DFT results

formula & space group & case & functional & remark & result \\
\hline
HfScW2Mo2 & Imm2 & - & r²SCAN & - & electronic DOS in a window of about ±0.2 eV centered on the Fermi energy 0.683 states/eV per atom \\
Ga2Al2N3As & P3m1 & +3.6% shear strain between [0001] and [1-100] & SCAN & doubtful: the average over energy may be far from the value at the Fermi level itself, and can even change the other way & electronic DOS in a window of about ±0.2 eV centered on the Fermi energy 0.100 states/eV per atom \\
In2Al3NSb4 & R3m & - & BLYP & - & electronic DOS in a window of about ±0.2 eV centered on the Fermi energy 0.141 states/eV per atom \\
Ag₂WTiS₄ & P3m1 & at a pressure of 1 GPa & GGA-PBEsol & - & electronic DOS in a window of about ±0.2 eV centered on the Fermi energy 0.415 states/eV per atom; electron spin polarization in an energy window around E_F 5.89 %; largest atomic spin magnetic moment 0.148 Bohr magnetons \\
ordered Zr₀.₅Ti₀.₅N & P6̄m2 & -0.75% (0001) biaxial strain & LDA & - & electronic DOS in a window of about ±0.2 eV centered on the Fermi energy 0.275 states/eV per atom; E_strain 2.699 meV/atom; average of the two in-plane principal stresses (tension taken as positive) -4.911 GPa \\
CoNi3Cu2Sn2 & Pm & +1.6% biaxial strain in the (010) plane & GGA-PBEsol & - & electronic DOS in a window of about ±0.2 eV centered on the Fermi energy 0.730 states/eV per atom; electron spin polarization in an energy window around E_F -14.14 %; E_strain 5.021 meV/atom; average of the two in-plane principal stresses (tension taken as positive) 3.855 GPa \\
TaTiSi2 & Cmmm & on the lattice of HfTiSi2 & GGA-PBEsol & doubtful & electronic DOS in a window of about ±0.2 eV centered on the Fermi energy 0.582 states/eV per atom \\
AgCo2Ni & Pmm2 & on the lattice of RhCo2Ni & r²SCAN & - & electronic DOS in a window of about ±0.2 eV centered on the Fermi energy 0.849 states/eV per atom; average Fermi velocity 2.989 10⁵ m/s; electron spin polarization in an energy window around E_F -68.24 %; largest atomic spin magnetic moment 1.972 Bohr magnetons \\
AuGa2 & Fm-3m & - & LDA (VWN)+SOC & - & electronic DOS in a window of about ±0.2 eV centered on the Fermi energy 0.314 states/eV per atom; average Fermi velocity 10.67 10⁵ m/s \\
rutile molybdenum dioxide & P4₂/mnm & at the lattice parameters of PtO₂ & GGA-PBE & doubtful & electronic DOS in a window of about ±0.2 eV centered on the Fermi energy 0.333 states/eV per atom \\
Sn₄NiCo & R3̄m & - & LDA & - & electronic DOS in a window of about ±0.2 eV centered on the Fermi energy 0.389 states/eV per atom \\
GaCa₂Ge & Amm2 & - & rev-vdW-DF2 & - & electronic DOS in a window of about ±0.2 eV centered on the Fermi energy 0.310 states/eV per atom; average Fermi velocity 4.308 10⁵ m/s \\
TePF & P6̄m2 & - & rev-vdW-DF2 & - & electronic DOS in a window of about ±0.2 eV centered on the Fermi energy 0.417 states/eV per atom \\
NbRu & P4/mmm & - & PBE+rVV10L & - & electronic DOS in a window of about ±0.2 eV centered on the Fermi energy 1.167 states/eV per atom; average Fermi velocity 4.638 10⁵ m/s \\
Ag4PdCuSn2 & Pm & -0.75% biaxial strain in the (001) plane & r²SCAN & - & electronic DOS in a window of about ±0.2 eV centered on the Fermi energy 0.291 states/eV per atom \\
PbCdO₃ & Pm3̄m & - & r²SCAN & doubtful & electronic DOS in a window of about ±0.2 eV centered on the Fermi energy 0.054 states/eV per atom \\
NiTiGeSi & Pm & +1.6% (001) biaxial strain & GGA-PBEsol & - & electronic DOS in a window of about ±0.2 eV centered on the Fermi energy 0.619 states/eV per atom; E_strain 4.147 meV/atom; average of the two in-plane principal stresses (tension taken as positive) 2.936 GPa \\
Ti₃C₂ & R3m & - & WC & - & electronic DOS in a window of about ±0.2 eV centered on the Fermi energy 0.457 states/eV per atom \\
manganese(II) telluride & P6₃/mmc & -1% (0001) biaxial strain & r²SCAN & doubtful & electronic DOS in a window of about ±0.2 eV centered on the Fermi energy 0.038 states/eV per atom \\
LaAgCu & P-6m2 & - & revPBE & - & electronic DOS in a window of about ±0.2 eV centered on the Fermi energy 0.715 states/eV per atom; average Fermi velocity 4.789 10⁵ m/s \\
ordered Sn₀.₃₇₅Ge₀.₃₇₅Si₀.₂₅ & P3m1 & +1% (112̄0) biaxial strain & LDA & - & electronic DOS in a window of about ±0.2 eV centered on the Fermi energy 0.084 states/eV per atom \\
AlNbTiC & P3̄m1 & +0.75% (0001) biaxial strain & RPBE & - & electronic DOS in a window of about ±0.2 eV centered on the Fermi energy 0.316 states/eV per atom \\
WHfO₄ & Cmmm & -1.5% equibiaxial strain in (001), other strain components zero & r2SCAN+rVV10 & - & electronic DOS in a window of about ±0.2 eV centered on the Fermi energy 0.715 states/eV per atom \\
W₂Zr & Fd3̄m & - & GGA-PBE & - & electronic DOS in a window of about ±0.2 eV centered on the Fermi energy 0.468 states/eV per atom \\